DFT results

| Compound | System | Method | Remark | Result |
|---|---|---|---|---|
| amorphous InGaZnO$_4$ with a low mass density of 5.24 g cm⁻³ | In atom (bonded to 5 O and 1 H; to 5 O without the defect; 1.94 Å from the defect) at an O vacancy holding one H (charge +1; as H on metal; the missing O was bonded to 2 In and 1 Zn; nearest metals In at 2.0 Å, In at 2.1 Å, Zn at 2.2 Å, Zn at 3.1 Å and Ga at 3.2 Å) | r2SCAN | such values missed their lab check, which had only other elements; a learned potential made the glass | quadrupole coupling C_Q of ¹¹⁵In -151 MHz; field-gradient asymmetry η 0.69 |
| glassy In$_2$O$_3$ | In atom (bonded to 6 O at 2.14 to 2.30 Å), defect-free quenched configuration #1 | r2SCAN | such values missed their lab check, which had only other elements; a learned potential made the glass | quadrupole coupling C_Q of ¹¹⁵In -168 MHz; field-gradient asymmetry η 0.69 |
| a-In-Ga-O (cation ratio In:Ga = 3:1) | In atom (bonded to 6 O; 2.49 Å from the defect) at interstitial H (charge -1; as a hydroxyl; nearest metals In at 2.5 Å, In at 2.5 Å, In at 2.8 Å, In at 3.0 Å and In at 3.1 Å) | LAK on r2SCAN geometries | such values missed their lab check, which had only other elements; a learned potential made the glass; it may ionize in a larger cell; metals trap two of the electrons, and in HSE06 such forms are almost never as stable as charge +1; includes a lasting rearrangement of the glass | quadrupole coupling C_Q of ¹¹⁵In -199 MHz |
| amorphous In-Zn oxide (In:Zn = 5:1) | In atom (with a share of the trapped electrons; neighbours O at 2.05, 2.24, 2.27 and 2.31 Å; nearest metal In at 3.12 Å; 1.84 Å from the defect) at an O vacancy (charge 0; the missing O was bonded to 3 In and 1 Zn; nearest metals In at 1.8 Å, Zn at 2.4 Å, In at 2.6 Å, In at 2.7 Å and In at 3.0 Å) | HSE06 on r2SCAN geometries | such values missed their lab check, which had only other elements; a learned potential made the glass; it may ionize in a larger cell | quadrupole coupling C_Q of ¹¹⁵In -205 MHz; field-gradient asymmetry η 0.70 |
| amorphous mixed oxide of indium, gallium and zinc in the atomic proportions 5:1:3 | In atom (bonded to 5 O; to 6 O without the defect; 2.47 Å from the defect) at an O vacancy (charge +2; the missing O was bonded to 2 In and 1 Zn; nearest metals Zn at 2.0 Å, In at 2.4 Å, In at 2.5 Å, In at 3.4 Å and In at 3.5 Å) | HSE06 on r2SCAN geometries | such values missed their lab check, which had only other elements; a learned potential made the glass | quadrupole coupling C_Q of ¹¹⁵In 316 MHz |
| amorphous mixed oxide of indium, gallium and zinc in the atomic proportions 3:1:2 | In atom (bonded to 6 O; to 5 O without the defect; 2.82 Å from the defect) at interstitial H (charge -1; as a hydroxyl; nearest metals Zn at 2.4 Å, Zn at 2.4 Å, Zn at 2.5 Å, In at 2.8 Å and In at 2.9 Å) | r2SCAN | such values missed their lab check, which had only other elements; a learned potential made the glass; metals trap two of the electrons, and in HSE06 such forms are almost never as stable as charge +1 | quadrupole coupling C_Q of ¹¹⁵In 218 MHz; field-gradient asymmetry η 0.70 |
| a-In-Zn-O (cation ratio In:Zn = 1:1) | In atom (neighbours O at 2.11, 2.12, 2.14, 2.15 and 2.16 Å; nearest metal Zn at 3.19 Å; 2.42 Å from the defect) at interstitial H (charge +1; as a hydroxyl; nearest metals Zn at 2.2 Å, Zn at 2.3 Å, In at 2.4 Å, Zn at 2.8 Å and In at 2.9 Å) | HSE06 on r2SCAN geometries | such values missed their lab check, which had only other elements; a learned potential made the glass | quadrupole coupling C_Q of ¹¹⁵In 237 MHz; field-gradient asymmetry η 0.39 |
| amorphous In-Ga-Zn oxide (In:Ga:Zn = 3:1:1) | In atom (bonded to 6 O; 3.99 Å from the defect) at an O vacancy holding one H (charge +1; as H on metal; the missing O was bonded to 3 In; nearest metals In at 2.1 Å, In at 2.1 Å, In at 2.1 Å, Ga at 3.5 Å and In at 3.8 Å) | r2SCAN | such values missed their lab check, which had only other elements; a learned potential made the glass | quadrupole coupling C_Q of ¹¹⁵In -209 MHz; field-gradient asymmetry η 0.85 |
| amorphous In-Ga-Zn oxide (In:Ga:Zn = 4:2:3) | In atom (bonded to 5 O; 2.69 Å from the defect) at interstitial H (charge -1; as a hydroxyl; nearest metals Zn at 2.3 Å, Zn at 2.3 Å, Zn at 2.5 Å, In at 2.7 Å and In at 3.1 Å) | r2SCAN | such values missed their lab check, which had only other elements; a learned potential made the glass; it may ionize in a larger cell; metals trap two of the electrons, and in HSE06 such forms are almost never as stable as charge +1 | quadrupole coupling C_Q of ¹¹⁵In 200 MHz; field-gradient asymmetry η 0.59 |
| amorphous mixed oxide of indium, gallium and zinc in the atomic proportions 4:1:1 | In atom (bonded to 6 O; 2.93 Å from the defect) at interstitial H (charge +1; as a hydroxyl; nearest metals Zn at 2.3 Å, In at 2.6 Å, Ga at 2.7 Å, In at 2.7 Å and In at 2.9 Å) | LAK on r2SCAN geometries | such values missed their lab check, which had only other elements; a learned potential made the glass; includes a lasting rearrangement of the glass | quadrupole coupling C_Q of ¹¹⁵In -231 MHz |
| a-In-Zn-O (cation ratio In:Zn = 2:1) | In atom (bonded to 4 O; to 5 O without the defect; 2.55 Å from the defect) at an O vacancy holding one H (charge +1; as H on metal; the missing O was bonded to 2 In and 2 Zn; nearest metals In at 2.1 Å, Zn at 2.2 Å, Zn at 2.6 Å, In at 2.6 Å and Zn at 3.3 Å) | HSE06 on r2SCAN geometries | such values missed their lab check, which had only other elements; a learned potential made the glass | quadrupole coupling C_Q of ¹¹⁵In 354 MHz |
| amorphous mixed oxide of indium, gallium and zinc in the atomic proportions 10:1:1 | In atom (bonded to 5 O at 2.04 to 2.39 Å), defect-free quenched configuration #1 | r2SCAN with semicore states | such values missed their lab check, which had only other elements; a learned potential made the glass; the sign means little, as η is near 1 | quadrupole coupling C_Q of ¹¹⁵In -102 MHz |
| amorphous mixed oxide of indium, gallium and zinc in the atomic proportions 2:1:1 | In atom (bonded to 5 O and 1 H; to 6 O without the defect; 2.19 Å from the defect) at an O vacancy holding one H (charge +1; as H on metal; the missing O was bonded to 4 In; nearest metals In at 2.0 Å, In at 2.3 Å, In at 2.5 Å, In at 2.7 Å and In at 3.6 Å) | HSE06 on r2SCAN geometries | such values missed their lab check, which had only other elements; a learned potential made the glass | quadrupole coupling C_Q of ¹¹⁵In 301 MHz |
| a-In-Zn-O (cation ratio In:Zn = 1:2) | In atom (bonded to 5 O; 3.93 Å from the defect) at interstitial H (charge -1; as H on metal; nearest metals Zn at 1.6 Å, In at 1.9 Å, Zn at 2.7 Å, Zn at 2.8 Å and Zn at 2.8 Å) | HSE06 on r2SCAN geometries | such values missed their lab check, which had only other elements; a learned potential made the glass; the structure isn't a minimum in HSE06; usually not the lowest form at this charge; the sign means little, as η is near 1 | quadrupole coupling C_Q of ¹¹⁵In -147 MHz |
| amorphous In-Ga-Zn oxide (In:Ga:Zn = 2:2:1) | In atom (bonded to 5 O at 2.04 to 2.43 Å), defect-free, quenched sample 5 | r2SCAN with semicore states | such values missed their lab check, which had only other elements; a learned potential made the glass; the sign means little, as η is near 1 | quadrupole coupling C_Q of ¹¹⁵In 265 MHz |
| a-In-Ga-O (cation ratio In:Ga = 1:1) | In atom (bonded to 5 O; 3.75 Å from the defect) at an O vacancy holding one H (charge +1; as H on metal; the missing O was bonded to 2 In and 1 Ga; nearest metals Ga at 1.7 Å, In at 2.1 Å, In at 2.8 Å, Ga at 3.1 Å and Ga at 3.2 Å) | HSE06 on r2SCAN geometries | such values missed their lab check, which had only other elements; a learned potential made the glass | quadrupole coupling C_Q of ¹¹⁵In -173 MHz |